Simulation summary

crystal  space group  case  method  remark  result
monoclinic CoSb2  P21/c  -  r2SCAN  -  L* value 79; CIELAB a* 0.00; CIE 1976 b* coordinate -2; metric chroma C*_ab 2
Cu₂Pt₉Ni  P4/mmm  -  r2SCAN  -  abs(m_spin) on Ni (SOC) 1.01 μB
GaAu₂Ca₆  Fmmm  -  r2SCAN  -  average Ca Bader charge 1.20 e; average Au Bader charge -2.52 e; average Ga Bader charge -2.14 e
SrPd2Zn  R-3m  -  r2SCAN  metallic, and in good metals electrons carry most of the heat  Wiedemann–Franz electronic thermal conductivity at room temperature 100 W/mK; Pugh's ratio B/G 2.15; longitudinal sound velocity v_L 3.67 km s⁻¹; v_t 1.97 km s⁻¹; average elastic wave velocity v_m 2.20 km s⁻¹; Debye temperature T_D 235 K; minimum phonon thermal conductivity 0.54 W/mK
Y2PdSb2  P63mc  -  HSE06  -  calculated band gap including spin-orbit coupling 0.00 eV
Sc6InGa5  Immm  -  r2SCAN  -  intraband plasma frequency 3.45 eV; v_F,rms 4.55 ×10⁵ m/s; resistivity–mean free path product (ρλ) 21.6 ×10⁻¹⁶ Ω m²; plasma frequency along the direction where it is lowest 3.22 eV; ω_p,max 3.58 eV; ρ_0λ along the best axis 20.6 ×10⁻¹⁶ Ω m²
Fe₂Cs₃F₉  P6₃/mmc  -  r²SCAN+U  -  shear modulus μ 12.1 GPa; elastic modulus 31.1 GPa; transverse contraction ratio 0.29; theoretical density 4.41 g/cc; bulk modulus 24.2 GPa; universal anisotropy index A^U 0.10
VTi₃S₄  P2/m  -  r2SCAN  -  formation energy -1.5 eV/atom
Bi₂InPd₇Sb₂  C2/m  -  r2SCAN  -  ε_2^inter(3 eV) 9.2; ε_2^inter(5 eV) 5.5
Mg5Au4  P63/mcm  -  r2SCAN  -  D(E_F) 0.26 per eV per atom
Ti₃Zr₂ScN₆  C2/m  -  r2SCAN  -  L* value 85; CIELAB a* -2; CIE 1976 b* coordinate 54; metric chroma C*_ab 54
MgS2  Pa-3  -  HSE06  -  calculated smallest direct band-gap energy E_g,dir 3.79 eV; calculated band gap including spin-orbit coupling 3.53 eV
AlMg₂Sc  Pmmm  -  r2SCAN  -  intraband plasma frequency 5.04 eV; v_F,rms 6.84 ×10⁵ m/s; resistivity–mean free path product (ρλ) 13.8 ×10⁻¹⁶ Ω m²; plasma frequency along the direction where it is lowest 4.10 eV; ω_p,max 6.12 eV; ρ_0λ along the best axis 9.46 ×10⁻¹⁶ Ω m²
GaMgCa₂N  P4/mmm  -  r2SCAN  -  logarithmic volume derivative of the magnetic moment 0.26; bulk modulus 60.0 GPa
Ca₃Sb₂ (calcium antimonide)  Pnma  -  r²SCAN+rVV10  -  average Ca Bader charge 1.39 e; average Sb Bader charge -2.09 e
TiCu₂F₈  C2/m  -  HSE06  -  calculated electronic band gap 4.1 eV
Mo₂P₄O₁₅  P2₁/c  -  r²SCAN+U  -  logarithmic volume derivative of the magnetic moment 0.13; bulk modulus 65.4 GPa
Y3Co2Sn4  C2/m  -  r2SCAN  -  average spin moment per Co atom including induced moments 1.37 μB
Al₈MoZr₃  R3m  -  r2SCAN  -  shear modulus μ 95.7 GPa; elastic modulus 231 GPa; transverse contraction ratio 0.21; theoretical density 4.82 g/cc; bulk modulus 131 GPa; universal anisotropy index A^U 0.01
Al₂SrTe₄  I422  -  r²SCAN+rVV10  -  shear modulus μ 18.1 GPa; elastic modulus 45.0 GPa; transverse contraction ratio 0.24; theoretical density 4.69 g/cc; bulk modulus 28.4 GPa; universal anisotropy index A^U 0.72
MoK₂Cl₂F₄  C2/m  -  r²SCAN+U  -  m_e*[010] 7.2 m_e
IrAgF₅  C2/c  -  r2SCAN  -  slope of E_g versus pressure -45.1 meV/GPa; calculated band-gap deformation potential dE_g/d ln V 1.15 eV; calculated a_V (lowest direct gap) 1.02 eV; logarithmic volume derivative of the magnetic moment 0.45; bulk modulus 25.4 GPa
Sr3Sn2As4  P21/c  -  r²SCAN+rVV10  -  hull distance 0.0 meV/atom; cohesive energy (E_coh) 3.77 eV/atom; theoretical density 5.01 g/cc; energy of formation including the spin-orbit interaction -0.986 eV/atom
SnIn₉Mg₂  P4/mmm  Sn-119 Mossbauer data  r2SCAN  -  Sn Mössbauer shift δ (w.r.t. CaSnO₃ or SnO₂) 2.91 mm/s; quadrupole splitting ΔE_Q of Sn -0.37 mm/s; Sn-site V_zz 4.48 ×10²¹ V/m²; η_Q(Sn) 0.00